r2SCAN meta-GGA gives hexagonal Pb2BaBr3I3 in P-6 an electron effective mass of 0.75 m_e. r2SCAN+rVV10 predicts that monoclinic Ge2BiSb3Te8 in Pm has an electron effective mass of 0.10 m_e. DFT (PBEsol) gives a Sb-on-Si substitution (site 2 of 2) in tetragonal Pt4Ti4GeSi3 in I-42m (1 in 6) a substitution energy of 1.27 eV. r2SCAN+D3(BJ)-ATM gives a Sb-on-Te substitution (site 4 of 4) in orthorhombic TiGeTe4 in Cmc21 (1 in 24) a substitution energy of 0.70 eV. DFT (PBEsol) gives monoclinic Ga2Si2O7 in C2/m a calculated smallest direct gap of 3.662 eV. r2SCAN meta-GGA gives NaIn2I3 in Immm a hole mass (harmonic mean over directions) of 0.462 m_e. HSE06+D3(BJ) predicts that a Sb-on-Te substitution (site 1 of 2) in triclinic Pt4S3Se3Te2 in P1 (1 in 4) has a substitution energy of 0.19 eV. r2SCAN meta-GGA gives a tetragonal Fe2EuSi2(101) slab in I4/mmm (3.6 Å film) a work function of 4.86 eV. vdW-DF3-opt2 predicts that tetragonal Zn3Mg3B2N6 in I4mm (remark: doubtful: it includes the strain energy of another functional's geometry) has a formation energy of -0.55 eV/atom. rev-vdW-DF2 predicts that a neutral Pd-on-Pt antisite (site 4 of 4) in Pt9Pd2Sb in P4/mmm (24-atom cell) has a density of states within about 0.4 eV of the Fermi level of 1.203 states/eV per atom. MS-B86bl gives a Pb-on-Co substitution in Heusler Co2FeGe in Fm-3m (1 in 16) a density of states within about 0.4 eV of the Fermi level of 0.661 states/eV per atom, a spin polarisation near the Fermi level of -52.39 %, a net spin moment of the cell of 47.11 μB and a largest spin moment on one atom of 3.076 μB. r2SCAN+rVV10 gives an orthorhombic VMgO3(010) slab in Cmcm (20.3 Å film) an ionization potential of 5.20 eV. DFT (PBEsol) gives cubic CoTaSi in F-43m a calculated widest gap near the Fermi level of 1.228 eV and a calculated gap between filled and empty levels of 1.228 eV. HSE06 hybrid DFT gives a neutral interstitial O atom in trigonal HgCd5Se4Te2 in P3m1 (36-atom cell, from the pure elements) (remark: doubtful: it includes the strain energy of another functional's geometry) a formation energy of 0.16 eV. r2SCAN meta-GGA predicts that Cs3Ag2Cl3I2 in I4/mmm has a volume of 41.6 Å³/atom. EAM (force field) predicts that orthorhombic Ag5Cu3Ti in Imm2 has a shear modulus (Hill average) of 36.99 GPa, a Young's modulus (Hill average) of 100.7 GPa, a highest zone-centre vibration of the computed cell of 238.2 cm⁻¹, an energy of mixing from TiCu8 and TiAg8 in the I4/mmm structure of 41.48 meV/atom, a Poisson's ratio (Hill average) of 0.361 and a longitudinal speed of sound in a polycrystal of 4.317 km/s.